K2NiF4-type Ca2GeO4 (space group I4/mmm) / HSE06 / a: 3.734 Å / unit-cell edge length c: 11.72 Å / D_calc: 4.407 g cm⁻³ / mean nearest-neighbour (NN) spacing: 1.986 Å / mean Ge–neighbor distance (6 nearest neighbors): 1.873 Å [measured: a = 3.7, c = 11.88 Å (K2NiF4 type, 298 K, X-ray powder diffraction), density = 4.42 g/cm³ (K2NiF4 type, 298 K, X-ray density, X-ray powder diffraction)]